Calculated properties

Ba3V2O8 [R-3m], +1% biaxial strain in the (0001) plane by HSE06 hybrid DFT → ε$_{⊥}$ (normal to the (0001) plane) -0.661 %
xenon (Xe) [No. 194], under biaxial strain of -2.4% in the (0001) plane by HSE06+D3 → ε$_{⊥}$ (normal to the (0001) plane) 1.008 %
WMo$_{5}$N$_{3}$ [No. 156], under biaxial strain of +3% in the (0001) plane by r2SCAN meta-GGA → ε$_{⊥}$ (normal to the (0001) plane) -2.720 %
Tl4MnSnF12 [R-3m], -1% biaxial strain in the (0001) plane by r2SCAN meta-GGA → ε$_{⊥}$ (normal to the (0001) plane) 1.159 %
VCo$_{3}$ [No. 194], under biaxial strain of +3% in the (0001) plane by r2SCAN meta-GGA → ε$_{⊥}$ (normal to the (0001) plane) -1.479 %
NbW3S5Te3 [P3m1], -1.5% biaxial strain in the (0001) plane by r2SCAN+D3(BJ) → ε$_{⊥}$ (normal to the (0001) plane) 0.610 %
Sr$_{6}$Pt$_{2}$Au [No. 162], under biaxial strain of -2.4% in the (0001) plane by r2SCAN meta-GGA → ε$_{⊥}$ (normal to the (0001) plane) 2.136 %
silicon diphosphate (SiP$_{2}$O$_{7}$) [No. 176], under biaxial strain of +2% in the (0001) plane by DFT (PBEsol) → ε$_{⊥}$ (normal to the (0001) plane) -0.540 %
Nb$_{2}$V$_{3}$Fe [No. 166], under biaxial strain of -1.6% in the (0001) plane by r2SCAN meta-GGA → ε$_{⊥}$ (normal to the (0001) plane) 1.756 %